First-principles data

| crystal | system | functional | remark | ⁶⁷Zn NQCC (C_Q) [MHz] |
|---|---|---|---|---|
| InGaZnO₄ in a low-density amorphous state at 5.24 g/cm³ | Zn atom (bonded to 4 O; 2.74 Å from the defect) at an O vacancy holding two H (charge 0; as two H on metals; the missing O was bonded to 1 In, 1 Ga and 1 Zn; nearest metals Ga at 1.7 Å, Zn at 1.8 Å, In at 2.7 Å, Zn at 2.8 Å and In at 3.5 Å) | LAK on r2SCAN geometries | such values missed their lab check; a learned potential made the glass | 30.8 |